Computed values

We ran r²SCAN on N trapped at a vacancy of O in RuO2 (space group P42/mnm) (N next to 3 Ru) (remark: run without spin, though r2SCAN would give the crystal moments) and found that its Bader charge on N is -0.81 e and its N Bader volume is 10.2 Å3.